crystal & space group & case & theory & density of states within about 0.2 eV of the Fermi energy [states/eV per atom] \\
\hline
SrPd$_2$In$_5$ & C2/m & fixed SrCu$_2$In$_5$ cell & DFT-r2SCAN & 0.294 \\